Calculated properties

## monoclinic Y2SiO5(10-1) grown on tetragonal BaS3(100)
r²SCAN+rVV10 results
W_sep: 0.69 J/m²
smallest cross-interface atomic separation: 2.59 Å
interface dipole Δ: -0.23 eV

## Au(111)/rock salt-structured BaO(001)
r²SCAN+rVV10 results
remark: this method failed a lab check: a work of adhesion's change between two substrates
W_sep: 0.80 J/m²
work of adhesion (lesser of the work of separation and twice the metal surface energy): 0.80 J/m²
angle of contact: 110 °

## monoclinic NbTe2(20-1) grown on cubic PrHg(111)
r²SCAN+rVV10 results
W_sep: 1.53 J/m²
smallest cross-interface atomic separation: 3.09 Å
work function difference (NbTe2 minus PrHg): 2.39 eV

## Cr(110)/Si-terminated caesium chloride-structured RuSi(111)
r²SCAN+rVV10 results
W_sep: 3.74 J/m²
work of adhesion (lesser of the work of separation and twice the metal surface energy): 3.74 J/m²
angle of contact: 79 °
film–substrate separation: 1.83 Å

## R-3c Al2O3(01-12) on Fm-3m YN(100)
r²SCAN+rVV10 results
W_sep: 2.97 J/m²
smallest cross-interface atomic separation: 2.06 Å
interface dipole Δ: 1.49 eV

## cubic Co2FeAl(110) grown on cubic ScPt(110)
r²SCAN+rVV10 results
W_sep: 3.36 J/m²
smallest cross-interface atomic separation: 2.59 Å
work function difference (Co2FeAl minus ScPt): 1.14 eV

## tetragonal MoO2(101) grown on tetragonal Ta2Ni(110)
r²SCAN+rVV10 results
W_sep: 4.37 J/m²
smallest cross-interface atomic separation: 2.00 Å

## cubic BaMoO3(100) grown on orthorhombic CuTe(001)
r²SCAN+rVV10 results
W_sep: 1.03 J/m²
smallest cross-interface atomic separation: 3.18 Å
work function difference (BaMoO3 minus CuTe): -3.05 eV

## tetragonal SnF4(001) grown on tetragonal ScPO4(110)
r²SCAN+rVV10 results
W_sep: 0.26 J/m²
smallest cross-interface atomic separation: 2.23 Å
interface dipole Δ: 0.21 eV

## hexagonal NbSi2(0001) grown on hexagonal K3Sb(10-10)
r²SCAN+rVV10 results
remark: this method failed a lab check: work of separation
W_sep: 0.79 J/m²

## tetragonal BaNb4O6(001) grown on hexagonal Si3N4(10-10)
r²SCAN+rVV10 results
remark: this method failed a lab check: work of separation
W_sep: 2.13 J/m²

## tetragonal Hf3Te2(001) grown on cubic ZrMo2(100)
r²SCAN+rVV10 results
W_sep: 1.98 J/m²
smallest cross-interface atomic separation: 2.77 Å
work function difference (Hf3Te2 minus ZrMo2): 0.44 eV